palladium platinum nickel germanide (PdPtNi2Ge4) [Pm], SL with (m, n) = (2, 2)
functional: r²SCAN
density of electronic states g(E) within roughly 0.4 eV on either side of the Fermi level: 0.289 states/eV per atom

AgAuTl2O4 [P-6m2]
functional: SevenNet-0 (machine-learned potential)
heat of formation: -0.50 eV/atom